First-principles data

Within r²SCAN, YBi7Ti6O24 (P1) is found to have an Y-site Vzz of -3.91 ×10²¹ V/m² and an asymmetry parameter η of the Y EFG tensor of 0.60. BaMo2TeO9 (P21) was studied in r²SCAN, where its Ba-site Vzz equals 8.52 ×10²¹ V/m², its asymmetry parameter η of the Ba EFG tensor equals 0.36, its magnitude of e²qQ/h at the Ba site equals 48.6 MHz, its highest-frequency Ba NQR line equals 24.8 MHz, its Te-site Vzz equals -48.3 ×10²¹ V/m² and its asymmetry parameter η of the Te EFG tensor equals 0.33. Ag3Ga8Al2 (C2/m) was studied in r²SCAN, where its Al-site Vzz equals -1.81 ×10²¹ V/m², its asymmetry parameter η of the Al EFG tensor equals 0.01, its magnitude of e²qQ/h at the Al site equals 6.42 MHz and its highest-frequency Al NQR line equals 1.93 MHz. CaLaMgTaO6 (Pc) was studied in r²SCAN, where its Ta-site Vzz equals 3.64 ×10²¹ V/m², its asymmetry parameter η of the Ta EFG tensor equals 0.96, its magnitude of e²qQ/h at the Ta site equals 279 MHz and its highest-frequency Ta NQR line equals 53.9 MHz. ErPdSn (P-62m) was studied in r²SCAN, where its Sn-site Vzz equals 9.03 ×10²¹ V/m² and its asymmetry parameter η of the Sn EFG tensor equals 0.62. Hf2NiPd3 (P4mm) was studied in r²SCAN, where its Ni-site Vzz equals -5.66 ×10²¹ V/m², its asymmetry parameter η of the Ni EFG tensor equals 0.00, its magnitude of e²qQ/h at the Ni site equals 22.2 MHz and its highest-frequency Ni NQR line equals 11.1 MHz. Ag2Ga2SeS3 (C2) was studied in r²SCAN, where its Ag-site Vzz equals 5.54 ×10²¹ V/m², its asymmetry parameter η of the Ag EFG tensor equals 0.33, its Ga-site Vzz equals 0.31 ×10²¹ V/m², its asymmetry parameter η of the Ga EFG tensor equals 0.88, its magnitude of e²qQ/h at the Ga site equals 1.29 MHz and its highest-frequency Ga NQR line equals 0.723 MHz. Within r²SCAN, Cs2RuO2F4 (C2/m) is found to have a Cs-site Vzz of -2.22 ×10²¹ V/m², an asymmetry parameter η of the Cs EFG tensor of 0.73, a magnitude of e²qQ/h at the Cs site of 0.184 MHz, a highest-frequency Cs NQR line of 0.037 MHz, a Ru-site Vzz of -12.8 ×10²¹ V/m² and an asymmetry parameter η of the Ru EFG tensor of 0.05.